Simulation summary

With optPBE-vdW, we obtain for NbTi2C2N (space group Amm2) a calculated E<sub>gap</sub> of 0.00 eV.
Calculations on orthorhombic Cu<sub>2</sub>CdTiS<sub>2</sub>Se<sub>2</sub> (space group Fmm2) with HSE yield a calculated E<sub>g</sub>^dir of 1.736 eV.
Calculations on CaCuF6 (space group R-3) with MS1 yield a spin polarisation near the Fermi level of 100 % and a maximum spin magnetic moment on a single atom of 0.655 μB.
With HSE, we obtain for trigonal Zr<sub>4</sub>TiHfN<sub>6</sub> (space group P3m1) a density of states N(E) averaged over approximately E<sub>F</sub> ± 0.4 eV of 0.276 states/eV per atom.
Calculations on rhombohedral IrCo<sub>4</sub> (space group R-3m) with r2SCAN+rVV10 yield a total magnetic moment per atom of 1.66 μB/atom.
With r²SCAN, we obtain for tetragonal LaNiGe<sub>3</sub> (space group I4mm) (remark: without LO-TO splitting) a highest-frequency Γ mode without LO–TO splitting of 243 1/cm.
With SevenNet-0 (machine-learned potential), we obtain for monoclinic Ta<sub>5</sub>Pt (space group C2/m) ((100) in-plane biaxial strain of +1.5%) a V/N of 17.9 Å³ per atom.
Calculations on tetragonal AgBiOSe (space group P4/nmm) ((110) in-plane biaxial strain of -3%) with GGA-PBEsol yield a V/N of 17.8 Å³ per atom.